Task: estimate the LAK ΔSCF on r2SCAN geometries result for a Ta atom (bonded to 6 N at 1.85 to 2.66 Å; bonded to the added N; 0.3 Å outside the electrode's outer plane) at N on O's site (2.1 Å into the amorphous HfO2 from the electrode's outer plane) in a stack of amorphous HfO2 between TaN(001) electrodes with 4.8 more O per nm² (remark: atoms' shifts narrowly missed their lab check; one small model of the interface; the stack has a lower, rebuilt form; includes a wider rearrangement of the stack).
Answer: Ta 4f CLS vs. the same atom with the defect absent 0.28 eV

Task: estimate the HSE06 on r2SCAN geometries result for an O atom (bonded to 4 Zn at 1.92 to 2.04 Å) in amorphous In-Zn oxide (In:Zn = 1:3) (defect-free, quenched sample 6) (remark: such values missed their lab check; a learned potential made the glass).
Answer: C_Q (e²qQ/h) of ¹⁷O -1.53 MHz

Task: estimate the PBE0-D3(BJ)/SMD//B3LYP-D4 result for H3PO4-promoted aqueous hydrolysis of the Si–H bond in a Si(SiH3)(OH)2-H cluster representing silicon (associative pathway, 3 additional explicit waters, etchant concentration 1 mol/L) (remark: this method missed its lab check; in ωB97M-V/SMD it lies below a neighboring minimum, so is no barrier from that side).
Answer: relative Gibbs energy of TS1 (Si-O bond forming and H transfer, 25 °C, separated reactants taken as zero) 77.1 kJ/mol

Task: estimate the r2SCAN+rVV10 result for the reaction Si2Cl6 → SiCl3* + SiCl3* (dissociative adsorption; SiCl3 = trichlorosilyl) on clean Si(100) with a buckled-dimer p(2×2) reconstruction (cell area 1.18 nm²).
Answer: length of the new Si-Si bond in the product (shorter of two) 2.33 Å and length of the new Si-Si bond in the product (longer of two) 2.34 Å

Task: estimate the harmonic transition-state theory on rev-vdW-DF2 result for the reaction Hf(CH3)2(Cp)* → Hf(CH3)2* + (Cp)* on Hf/N-terminated HfN(100) (remark: this method missed its lab check on barriers; a much lower path may exist; no saddle, and the path may rise further).
Answer: log10 of the forward rate constant in s⁻¹ at 200 °C -7.9, log10 of the forward rate constant in s⁻¹ at 300 °C -4.2, log10 of the forward rate constant in s⁻¹ at 400 °C -1.5 and lg(k_rev/s⁻¹) at 300 °C, site-normalised, unit coverages -0.6

Q: What does RPBE//r2SCAN+rVV10 give for the reaction 1/2 F2(g) → F(surface) on F adsorbed on clean Ir(100), coverage 6.8 nm⁻² (1.18 nm² supercell) (remark: r2SCAN+rVV10 missed its lab check)?
A: The average reaction energy from zero to this coverage is -2.31 eV and the average ΔE of reaction over the coverage range from 3.4 per nm² to the present coverage is -2.25 eV.

Task: estimate the harmonic transition-state theory on rev-vdW-DF2 result for the formation of HCO* and H* from HCHO* on the Rh(111) slab with Cp preadsorbed at a surface density of 1.9 nm⁻² (supercell area of 1.57 nm²) (remark: this method missed its lab check on clean surfaces' barriers).
Answer: log10 of the forward rate constant in s⁻¹ at 200 °C 13.0, log10 of the forward rate constant in s⁻¹ at 300 °C 13.1, log10 of the forward rate constant in s⁻¹ at 400 °C 13.1 and lg(k_rev/s⁻¹) at 300 °C, site-normalised, unit coverages 7.1

Task: estimate the r2SCAN result for an In atom (bonded to 6 O; to 5 O without the defect; 2.98 Å from the defect) at an O vacancy (charge +2; the missing O was bonded to 2 In and 1 Zn; nearest metals Zn at 2.2 Å, In at 2.3 Å, In at 2.4 Å, Zn at 2.7 Å and In at 3.0 Å) in In-Ga-Zn oxide (amorphous, 3:1:2 metal atomic ratio) (remark: such values missed their lab check, which had only other elements; a learned potential made the glass; includes a lasting rearrangement of the glass).
Answer: ¹¹⁵In C_Q 110 MHz and quadrupole asymmetry parameter η 0.39

Task: estimate the HSE06 ΔSCF on r2SCAN+rVV10 geometries result for a Si atom (in Cl5Si2; bonded to 3 Cl and Si) of the adsorbed product of the step O-H* + Si2Cl6 → O-Si(SiCl3)Cl2* + HCl (SiCl3 = trichlorosilyl) on OH-terminated bixbyite In2O3(111) with a bridging OH density of 3.4 nm⁻² (areal coverage of 0.56 per square nanometer) (remark: its lab check passed, but had no case like this; the product may have lower forms).
Answer: Si 2p3/2 BE (vs. E_vac of the adsorbate-free surface, one-point calibration to experiment) 106.98 eV

Q: What does DD-r2SCAN give for an O monovacancy complexed with a C atom occupying an O lattice site in alpha-Al2O3 (R-3c) (total magnetization (μB): 1 for q = -1, 0 for q = -2, metastable minimum for q = -2) (remark: such values missed their lab check)?
A: The vertical optical emission energy, conduction band to defect, charge -1 before capture is 1.96 eV, the vertical defect-to-conduction-band transition energy, initial charge -2 is 4.79 eV, the photon energy of vertical emission on hole capture at charge -2, if radiative is 5.36 eV and the Franck-Condon photoionization energy for hole release from charge -1 is 8.19 eV.

Task: estimate the HSE06-D3(BJ)//r2SCAN+rVV10 result for the reaction O-H* + Sn(iPr)(NMe2)3 → O-Sn(iPr)(NMe2)2* + HNMe2 (first ligand exchange) on (010)-oriented β-Ga2O3 with a hydroxylated surface, 5.8 terminal and 5.8 bridge-bonded OH per nm² (1.37 nm² supercell) (remark: not checked against measurements).
Answer: binding energy before reaction (negative if bound) -1.36 eV, reaction energy ΔE, separated reactants → separated products -1.38 eV, reaction energy from separated reactants to separated products, best site found -1.39 eV, reaction energy excluding product desorption (separated reactants to adsorbed products) -1.62 eV and desorption energy of the volatile product 0.23 eV

Q: What does r2SCAN give for an O atom (bonded to 2 In and 1 Zn; 3.24 Å from the defect) at an O vacancy holding two H (charge 0; as two H on metals; the missing O was bonded to 2 In and 2 Zn; nearest metals Zn at 2.1 Å, In at 2.3 Å, In at 2.5 Å, In at 3.0 Å and Zn at 3.3 Å) in amorphous In-Zn oxide (In:Zn = 2:1) (remark: not checked against measurements; a learned potential made the glass; includes a lasting rearrangement of the glass; with the core hole its sign may differ)?
A: The O 1s binding energy shift without final-state effects, relative to the O average in the defect-free film is -0.17 eV and the O 1s binding energy shift in the initial-state approximation, relative to the same atom without the defect is 0.08 eV.